a-InGaZnO (In:Ga:Zn = 1:2:1), Ga atom (bonded to 4 O; 3.65 Å from the defect) at an O vacancy (charge 0; the missing O was bonded to 1 In, 1 Ga and 1 Zn; nearest metals Ga at 1.6 Å, Zn at 1.8 Å, In at 2.5 Å, Zn at 3.2 Å and Ga at 3.3 Å); r2SCAN meta-GGA (remark: such values missed their lab check; a learned potential made the glass); ⁷¹Ga quadrupole coupling constant (C_Q) -22.4 MHz; EFG asymmetry parameter η 0.68
reaction Ru(C6H6)(chd)* → Ru(cyclo[CCHCHCHCHCH])(chd)* + H* on Al-terminated RuAl(100) precovered with 14.9 Al per nm², 1.61 nm² cell, chd: 1,3-cyclohexadiene; harmonic transition-state theory on rev-vdW-DF2 (remark: this method missed its lab check on clean surfaces' barriers; the layer is metastable; may be too fast, as any rise to the separated fragments isn't counted); log10 of the forward rate constant in s⁻¹ at 200 °C 2.4; log10 of the forward rate constant in s⁻¹ at 300 °C 4.1; log10 of the forward rate constant in s⁻¹ at 400 °C 5.3; log10 of the reactive sticking coefficient at 300 °C -6.2